Calculated properties

a-SiO2 with a surface OH coverage of 4.1 per nm², tricarbonyl(2,3-dimethylbutadiene)ruthenium adsorbed on a full inhibitor layer of bis(dimethylamino)dimethylsilane (bound by SiMe2(NMe2)2 + H* → SiC4H12N* + C2H7N; 2.1 per nm²), less one molecule per cell,, 1.45 nm² supercell by rev-vdW-DF2//r2SCAN+rVV10 (remark: not checked against measurements; one patch of a glass that a learned potential made; the reference layer relaxed to a lower form; the slab has a lower form) -> adsorption energy for molecular (undissociated) adsorption, negative if favourable -0.55 eV